crystal  system  functional  remark  FS segregation energy with the solute in its most stable site on either fracture surface, substitutional site in bulk Ru as zero (negative = bound) [eV]
argon impurity at the CSL Σ7 (21-30)[0001] symmetric tilt boundary in close-packed hexagonal ruthenium  0.61 nm² per solute atom  r²SCAN  not checked against measurements; the host has moments that may be an artifact  -9.29